Simulation summary

[VASP (HSE06 single points, Freysoldt)] N–Nb pair (3-fold coordinated N) in 2-nm-thick HfO2 on top of 1.17-nm-thick SiO2: log₁₀ of the threshold voltage shift ΔVth in mV = -1.02, decimal logarithm of the gate current per unit area in amperes per square centimetre = -2.09, log₁₀ of the random telegraph noise (RTN) in µV = 1.92